First-principles data

Compound, System, Theory, Remark, Vibrational frequency in the harmonic approximation [1/cm]
Q³ α-cristobalite SiO2(101) surface (4.9 SiOH nm⁻²), "band of the O-H stretch of OH bonded to Si (one mode per cell) at the reacting site before the step O-MoOCl3* + H2O → O-MoOCl2(OH)* + HCl (earlier: MoOCl4 binds at O-H and loses Cl as HCl), 1.6 nm² cell", DFT (PBEsol), such values missed their lab check in r2SCAN+rVV10, 3702
alpha-quartz germania, "B-for-Ge substitution, charge -1, C2 symmetry, local vibrational mode: the 2nd highest of 4, in a phonon gap", HSE06 at r2SCAN's lattice, "its lab check passed, but had no case like this", 804